antimony tritelluride, two-dimensional structure by r2SCAN => E_vac − E_VBM 4.95 eV
ordered W0.5Mo0.5Te2, two-dimensional structure by PBEsol => E_vac − E_VBM 4.75 eV
bismuth(III) telluride, two-dimensional structure by r2SCAN => E_vac − E_VBM 5.66 eV
ordered HfS1.5Se0.5, two-dimensional structure by r2SCAN => E_vac − E_VBM 6.35 eV
Sn3S2Se4, two-dimensional structure, +1.6% in-plane biaxial strain by r2SCAN (remark: doubtful) => E_vac − E_VBM 6.47 eV
WMo3O12, sheet, +2% uniaxial strain in its plane, at right angles to a shortest lattice vector by HSEsol (remark: doubtful) => E_vac − E_VBM 9.07 eV
zinc dichloride, two-dimensional structure, -1% in-plane biaxial strain by PBE => E_vac − E_VBM 7.81 eV
InGaSe2, sheet, +3.2% uniaxial strain along a shortest lattice vector by LDA (remark: doubtful) => E_vac − E_VBM 5.91 eV
PbSb2Te4, two-dimensional structure by PBEsol => E_vac − E_VBM 5.06 eV
ordered Hf0.8Zr0.2S2, two-dimensional structure by PBE => E_vac − E_VBM 6.38 eV
ordered Mg0.5Cd0.5Cl2, two-dimensional structure by PBE => E_vac − E_VBM 7.97 eV
Bi2Sb2SeS3Te2, two-dimensional structure by revPBE (remark: doubtful) => E_vac − E_VBM 5.68 eV
LiSbSeTe, two-dimensional structure by revPBE+D3(BJ) => E_vac − E_VBM 3.82 eV
cobalt dichloride, two-dimensional structure, +3.6% in-plane biaxial strain by r2SCAN => E_vac − E_VBM 7.11 eV
ordered AlSe0.5S0.5, two-dimensional structure by PBEsol (remark: doubtful) => E_vac − E_VBM 5.33 eV
Sn4S3Se, sheet by HSE06@PBE (remark: doubtful) => E_vac − E_VBM 4.34 eV
PbSnO2, sheet, +1% uniaxial strain in its plane, at right angles to a shortest lattice vector by MS2 => E_vac − E_VBM 4.81 eV
tin(IV) selenide, two-dimensional structure, +1% in-plane biaxial strain by RPBE => E_vac − E_VBM 5.88 eV
indium monosulfide, two-dimensional structure, uniaxial ε = -2.4% along the shortest lattice translation by HSE06 => E_vac − E_VBM 6.96 eV
ordered WS1.5Se0.5, two-dimensional structure by PBEsol (remark: doubtful) => E_vac − E_VBM 5.35 eV
gallium(II) selenide, two-dimensional structure, uniaxial ε = +0.5% along the shortest lattice translation by PW91 => E_vac − E_VBM 5.87 eV
cadmium selenide, two-dimensional structure by HSE06 (remark: doubtful) => E_vac − E_VBM 6.57 eV
molybdenum(IV) sulfide, two-dimensional structure, uniaxial ε = +1% along the shortest lattice translation by PBE0@PBE => E_vac − E_VBM 6.47 eV
PtSe2, sheet by LDA => E_vac − E_VBM 5.93 eV